- β-gallium sesquioxide, K substituting for Ga (KGa), octahedral Ga site, -2 charge state: HSE06 shortest K–O interatomic distance 2.29 Å, K–O stretching force constant for the nearest O atom 6.7 eV/Å², K–O distance (2nd to 3rd nearest O atoms) 2.36 Å, K–O stretching force constant for the 2nd to 3rd nearest O atoms 5.1 eV/Å², K–O distance (4th to 5th nearest O atoms) 2.44 Å, K–O stretching force constant for the 4th to 5th nearest O atoms 3.4 eV/Å²